Computed values

| Crystal | Symmetry | Functional | Modulus of rigidity (G) [GPa] | Young's modulus E [GPa] |
|---|---|---|---|---|
| half-Heusler ZrRuTe | - | r²SCAN+rVV10 | 68 | 178 |
| CdP2O6N2H6 | P3, trigonal | r²SCAN+D4 | 23 | 59 |
| TiTaFe4Al2H | Pmmm | r²SCAN | 149 | 365 |
| KLa7Pt2Rh2Te6 | P-3m1, trigonal | r²SCAN+rVV10 | 22 | 58 |
| Cs2NaYI6 | P21/c, monoclinic | r²SCAN | 5 | 15 |
| ZnBe4O5 | Cmc21 | r²SCAN | 124 | 309 |
| MgInO(PO4) | Pnma, orthorhombic | r²SCAN+rVV10 | 50 | 129 |
| InMo3Te3 | P63/m, hexagonal | r²SCAN | 21 | 53 |
| LiScHf4Zr15O39 | P1, triclinic | r²SCAN | 93 | 240 |
| CaLaN3 | Cmcm, orthorhombic | r²SCAN | 54 | 135 |
| V4SiSb2 | I4/mcm, tetragonal | GGA-PBEsol | 86 | 213 |
| Sc2AuB3 | P-3m1 | r²SCAN | 108 | 264 |
| Hf3AuGa | Pmn21, orthorhombic | r²SCAN | 61 | 159 |
| WSi | P4/nmm, tetragonal | r²SCAN | 181 | 440 |
| GaSnO2 | R-3m, rhombohedral | r²SCAN | 62 | 163 |
| MgRu2OsGeSi3 | P-1, triclinic | r²SCAN | 113 | 282 |
| Sr3IrO6 | P21/c, monoclinic | r²SCAN | 48 | 126 |
| Pd2Cu | Immm | r²SCAN | 50 | 137 |
| K5In(CN2)3 | P1, triclinic | r²SCAN+rVV10 | 12 | 33 |
| Y2MgZrO6 | P21/c | r²SCAN | 79 | 204 |
| Zr6SiSb2 | P-6, hexagonal | r²SCAN | 57 | 148 |
| BiInS2 | P21/m, monoclinic | r²SCAN+rVV10 | 16 | 43 |
| Y2Ni4Al3 | Cmce, orthorhombic | r²SCAN | 44 | 117 |
| NaAg3Ge2O6 | P6322 | r²SCAN | 49 | 132 |
| Mg2Cr8Pd9Pt4Ag | P4/mmm | r²SCAN | 76 | 195 |
| ZnBeS2 | F-43m | r²SCAN | 46 | 118 |
| PbSb2O6-type SrSb2O6 | P-31m | r²SCAN+rVV10 | 52 | 133 |
| NbTeI3 | P2/c, monoclinic | r²SCAN+rVV10 | 6 | 16 |
| ScAl3C3 | Pnma, orthorhombic | r²SCAN+rVV10 | 150 | 351 |
| CaLaAsTe | R3m, rhombohedral | r²SCAN+rVV10 | 33 | 82 |
| HfMo15C8 | P1, triclinic | r²SCAN | 152 | 390 |
| ZnIr2S4 | Fd-3m, cubic | r²SCAN | 55 | 144 |